Computed values

aminated m-HfO2(001) (3.8 μ-NH2 nm⁻², 3.8 μ-OH nm⁻²), Hf atom (in C8H25HfN4; bonded to 4 N, and to O and N of the surface) of reacted Hf(NMe2)4 (turned into C8H25HfN4 (with H from the slab, on N and O)), surface coverage 0.95 nm⁻² by r2SCAN ΔSCF on r2SCAN+rVV10 geometries (remark: its lab check passed, but had no case like this; the surface is metastable, as it has a lower form; its calibration, in a metal, may not carry over; other products may be lower; less sure for a transition metal in a compound) → binding energy E_b of the hafnium 4f7/2 level with respect to the vacuum level of the surface without adsorbates (calibrated to one measured line) 20.01 eV